With LAK on r²SCAN geometries, we obtain for an O atom (bonded to 1 Ga and 3 Zn; 3.26 Å from the defect) at an O vacancy holding one H (charge -1; as H on metal; the missing O was bonded to 3 In and 1 Zn; nearest metals In at 2.1 Å, Zn at 2.3 Å, In at 2.5 Å, In at 2.8 Å and Ga at 3.0 Å) in amorphous InGaZnO4 (remark: such values missed their lab check; a learned potential made the glass; it may ionize in a larger cell; metals trap two of the electrons, and in HSE06 such forms are almost never as stable as charge +1; includes a lasting rearrangement of the glass) a quadrupole coupling C_Q of ¹⁷O of 3.00 MHz.